DFT results

compound & symmetry & theory & R(450 nm) [%] & R(550 nm) [%] & R(633 nm) [%] & R(650 nm) [%] \\
\hline
HfPd₉Cu₂ & P4/mmm, #123 & r²SCAN & 59 & 56 & 60 & 60 \\
Zr₃Rh₂AuZn₃ & P6̄2m, #189 & r²SCAN & 52 & 58 & 56 & 55 \\
TaPt₂Se₃ & P2₁/m, #11 & r2SCAN+rVV10 & 42 & 39 & 38 & 38 \\
La₃Zn₂In₃ & Cmcm, #63 & r²SCAN & 54 & 55 & 56 & 56 \\
PuNi3-type YNi₃ & - & r²SCAN & 58 & 62 & 62 & 63 \\
Pt₃Cu₂Ag & P3̄m1, #164 & r²SCAN & 58 & 62 & 66 & 67 \\
Ca₃Ag₂In & Cmmm, #65 & r²SCAN & 43 & 50 & 69 & 70 \\
ZrTi₄Cu & P4/mmm, #123 & r²SCAN & 49 & 62 & 62 & 62 \\
ZrTa4Mn5 & P4/mmm & r²SCAN & 60 & 58 & 58 & 58 \\
CuAl & P4/nmm & r²SCAN & 71 & 69 & 69 & 70 \\
TiV₄Fe₅ & P4/mmm, #123 & r²SCAN & 52 & 47 & 49 & 49 \\
Ti5Si2As2 & Cmce & r²SCAN & 44 & 43 & 46 & 47 \\
Zr₂CP & P6₃/mmc, #194 & r²SCAN & 45 & 40 & 41 & 42 \\
Ti₈FeRh₃ & P4/mmm, #123 & r²SCAN & 55 & 62 & 60 & 60 \\
Mg₅AgAu₄ & P4/mmm, #123 & r²SCAN & 87 & 87 & 85 & 84 \\
YNi₃Al₂ & P6/mmm, #191 & r²SCAN & 46 & 61 & 67 & 67 \\